{"compound": "diamond cubic Si", "space_group": "Fd-3m, No. 227", "system": "O(Si), charge 0, atom: Si with 1 O at 1.69 Å and 3 Si at 2.34 to 2.47 Å, 1.7 Å from the defect", "method": "HSE06 ΔSCF on r²SCAN geometries", "remark": "such values missed their lab check; one k-point can split like atoms by about 0.3 eV; the frozen core may make Si's shifts 10 to 20% too large", "core-level Si 2p binding-energy shift (relative to the perfect crystal) [eV]": 1.09}